Computed values

PBEsol on HSE06 geometries gives the Mg-C pair (Mg_Si–C_Si) in 4H-silicon carbide (4H polytype, charge -1, spin 1/2, on the quasi-cubic site of Si and the quasi-cubic site of Si, about C1 symmetry, nucleus: C with 1 C at 1.67 Å and 3 Si at 1.92 to 1.94 Å, 2.5 Å from the atom with the most spin) an isotropic HFCC for ¹³C of 30.7 MHz, an axial component b of the carbon-13 hyperfine tensor (A∥ = a + 2b) of 8.05 MHz and a net spin within the atom's Voronoi cell of 0.072 electrons. r²SCAN on HSE06 geometries gives In on C's site in C (Fd-3m) (charge +1, spin 1, about C3v symmetry, nucleus: C with 4 C at 1.50 to 1.57 Å, 1.5 Å from the atom with the most spin, mean of 6 alike) (remark: in a test radical the isotropic part was over 25% off the all-electron value) an isotropic HFCC for ¹³C of -5.18 MHz and an axial component b of the carbon-13 hyperfine tensor (A∥ = a + 2b) of 1.55 MHz.